formula  space group  functional  ΔE_f [eV per atom]
monoclinic Ba2Cu2Cd2S5 (barium copper cadmium sulfide)  C2/m  r²SCAN  -1.18
hexagonal Rh6HoGeSi3  P-6m2  r²SCAN  -0.96
TaCd8Zn7Si16P32  I-4  r²SCAN  -0.30
tetragonal KGaTe2 (potassium gallium telluride)  I4/mcm  r²SCAN+rVV10  -0.84
RbY2CuS4  Cmcm  r²SCAN+rVV10  -1.94
orthorhombic Nb4GaCu8Y3Sr8O32  Imm2  r²SCAN+U  -2.61
orthorhombic Y3AlS6 (yttrium aluminum sulfide)  Cmc21  r²SCAN+rVV10  -2.15
trigonal ordered Cs0.5Na2.5As  P3m1  r²SCAN+rVV10  -0.49